{"formula": "Ca2NiCuSn4", "sg": "Amm2", "case": "(010) surface, 6.5 Å film", "xc": "r²SCAN", "remark": "doubtful: the cell's symmetry or starting geometry may have kept it from a lower structure", "surface formation energy [J/m^2]": 0.80}
{"formula": "Ba2Pt (11-20) surface", "sg": "#166", "case": "9.0 Å thick", "xc": "r²SCAN", "surface formation energy [J/m^2]": 0.52}
{"formula": "TaFeGe (010) surface", "sg": "#62", "case": "3.8 Å thick", "xc": "TM", "remark": "doubtful: it includes the strain energy of another functional's geometry", "surface formation energy [J/m^2]": 2.44}
{"formula": "La2PdGe2 (010) surface", "sg": "#12", "case": "8.8 Å thick", "xc": "r²SCAN", "surface formation energy [J/m^2]": 1.21}
{"formula": "Fe2Pd8Ag", "sg": "C2/m", "case": "(100) surface, 19.8 Å film", "xc": "MACE-MPA-0 (machine-learned potential)", "surface formation energy [J/m^2]": 1.75}
{"formula": "Ag4Al3 (010) surface", "sg": "#8", "case": "5.9 Å thick", "xc": "EAM (force field)", "surface formation energy [J/m^2]": 1.11}
{"formula": "CdHg2Zn2S5", "sg": "R3m", "case": "(11-20) surface, 4.0 Å film", "xc": "HSEsol+SOC", "remark": "doubtful: it includes the strain energy of another functional's geometry", "surface formation energy [J/m^2]": 0.27}
{"formula": "CdSbO2Cl (110) surface", "sg": "#11", "case": "9.9 Å thick", "xc": "SG4", "remark": "doubtful: it includes the strain energy of another functional's geometry", "surface formation energy [J/m^2]": 0.37}
{"formula": "KLiO (110) surface", "sg": "#64", "case": "12.8 Å thick", "xc": "HSE", "surface formation energy [J/m^2]": 0.45}
{"formula": "Pd7InSb2As2 (100) surface", "sg": "#12", "case": "8.1 Å thick", "xc": "HSE", "remark": "doubtful: it includes the strain energy of another functional's geometry", "surface formation energy [J/m^2]": 0.86}
{"formula": "calcium hexafluorotitanate (CaTiF6)", "sg": "#12", "case": "(100)-oriented surface, 8.2 Å thick", "xc": "r²SCAN+rVV10", "surface formation energy [J/m^2]": 0.35}
{"formula": "PtSbAs (110) surface", "sg": "#14", "case": "8.8 Å thick", "xc": "GGA-PBEsol", "surface formation energy [J/m^2]": 1.31}